Computed values

According to RPBE, a single Ga adatom on Co(0001) has a distance to the nearest Co atom (at its lowest site) of 2.49 Å, a height above the clean surface's outermost atom (at its lowest site) of 2.03 Å, a Bader charge (at its lowest site) of 0.24 e, a magnitude of its Hirshfeld spin moment (at its lowest site) of 0.06 μB and an energy in the hcp hollow less that in the fcc hollow of 0.036 eV.